| crystal | space group | functional | result |
|---|---|---|---|
| RaHfS3 | Pm-3m | r²SCAN+rVV10 | ΔH_f -2.13 eV per atom |
| Mg impurity in GaN | - | VASP (HSE06 on PBE+U geometries) | decimal logarithm of the coefficient of hole capture -4.39 cm³/s; coefficient of radiative electron capture 1.07 10⁻¹³ cm³/s |
| Ti5Ta2C2N6 | P-1 | r2SCAN | net magnetic moment μ 0.00 μB/atom |
| orthorhombic MnFeP | Pnma | PBE | atomic volume 11.2 Å^3/atom |
| Si: silicon with 4 O added and 1 Si removed, structure 9b5f59 | - | Our DFT code (PBEsol) | energy difference ΔE with respect to the starting configuration -0.75 eV |
| CaGa2O4 | P2/c | r2SCAN | calculated VBM–CBM gap 4.15 eV |
| calcite-type GaBO3 | - | r²SCAN+rVV10 | conduction-band effective mass 0.59 m₀ |
| SrCuPS4 | Cc | r2SCAN | atomic volume 22.3 Å^3/atom |